DFT results

gas-phase dissociative ionization e⁻ + HfCp2(OH)2 → HfCp(OH)2 + Cp⁺ + 2 e⁻ by B2GP-PLYP-D3(BJ)//ωB97X-D3(BJ) (remark: not checked against measurements) => thermodynamic energy threshold E$_{thr}$ at 0 K 12.02 eV
the gas-phase dissociative electron attachment e⁻ + TiCp → Ti⁻ + Cp by PBE0-D3(BJ)//ωB97X-D3(BJ) (remark: not checked against measurements; a ground state's spin is unsure) => thermodynamic energy threshold E$_{thr}$ at 0 K 3.40 eV
gas-phase ion-pair formation e⁻ + Sn(OMe)3 → Sn(OMe)2⁻ + OCH3⁺ (rearranged) + e⁻ by CCSD(T)//ωB97X-D3(BJ) (remark: not checked against measurements) => thermodynamic energy threshold E$_{thr}$ at 0 K 7.70 eV
gas-phase dissociative electron attachment e⁻ + RuCpH(CO)2 → RuH(CO)2⁻ + Cp by B2GP-PLYP-D3(BJ)//ωB97X-D3(BJ) (remark: not checked against measurements) => thermodynamic energy threshold E$_{thr}$ at 0 K 2.80 eV
the gas-phase dissociative electron attachment e⁻ + OsOCl3 → OsCl3⁻ + O by B2GP-PLYP-D3(BJ)//ωB97X-D3(BJ) (remark: not checked against measurements) => thermodynamic energy threshold E$_{thr}$ at 0 K 2.53 eV
the gas-phase dissociative ionization e⁻ + InH(OMe)2 → In(OMe)2 + H⁺ + 2 e⁻ by r²SCAN-D4//ωB97X-D3(BJ) (remark: not checked against measurements) => thermodynamic energy threshold E$_{thr}$ at 0 K 16.28 eV
dissociative electron attachment to gas-phase SeOF yielding SeO⁻ + F by CCSD(T)//ωB97X-D3(BJ) (remark: not checked against measurements) => thermodynamic energy threshold E$_{thr}$ at 0 K 1.99 eV
electron-impact ion-pair formation from gas-phase SnF$_2$(NH$_2$)$_2$ producing SnF$_2$(NH$_2$)⁻ and NH$_2$⁺ by PBE0-D3(BJ)//ωB97X-D3(BJ) (remark: not checked against measurements) => thermodynamic energy threshold E$_{thr}$ at 0 K 10.94 eV